First-principles data

| formula | space group | system | method | result |
|---|---|---|---|---|
| Sr2AlAsO6 | Fm-3m | - | SCAN0 | computed smallest direct gap 4.774 eV |
| triclinic NaHgBiBr<sub>3</sub>Cl<sub>3</sub> | No. 1 | - | MACE-MPA-0 (machine-learned potential) | volume 35.5 Å³ per atom |
| rhombohedral RbRhTe<sub>2</sub> | No. 160 | - | PBEsol | hole mass (harmonic mean over directions) 0.680 m_e; shear modulus (Hill average) 23.30 GPa; Young's modulus (Hill average) 59.60 GPa; elastic constant C11 91.82 GPa; elastic constant C12 35.91 GPa |
| tetragonal LaCuSb | No. 109 | - | HISS | density of states within about 0.2 eV of the Fermi level 0.517 states/eV per atom |
| orthorhombic AlNiCu<sub>2</sub> | No. 25 | - | MN12-SX | density of states within about 0.2 eV of the Fermi level 0.251 states/eV per atom; mean Fermi velocity 9.692 10⁵ m/s |
| cubic gallium monoxide | No. 216 | - | r²SCAN | formation energy -1.07 eV per atom |
| In4BP2Sb3 | R3m | - | PET-OMAD-S (machine-learned potential) | shear modulus (Hill average) 21.51 GPa; Young's modulus (Hill average) 57.01 GPa; elastic constant C11 80.41 GPa; elastic constant C12 38.96 GPa; elastic constant C13 34.95 GPa; elastic constant C33 115.7 GPa |
| tetragonal CaLa<sub>2</sub>PtO | No. 123 | - | r2SCAN+rVV10 | volume 22.6 Å³ per atom |
| trigonal CGe<sub>4</sub>Si | No. 156 | - | r²SCAN | density 4.881 g/cm³; mean distance to the nearest neighbour 2.208 Å; lattice constant a 3.750 Å; lattice constant c 9.236 Å; mean distance from the C site to its 4 nearest neighbours 2.180 Å |
| BaMgPdCd | R3m | - | HSE06 | formation energy -0.50 eV per atom |
| trigonal Zr<sub>3</sub>SSe<sub>3</sub>Te<sub>2</sub> | No. 156 | - | rVV10 | elastic constant C33 41.81 GPa; elastic constant C44 10.85 GPa; Poisson's ratio (Hill average) 0.252 |
| cubic MnRuNiAl | No. 216 | under uniaxial strain of +2.25% in the [001] direction | PBEsol | volume 12.5 Å³ per atom |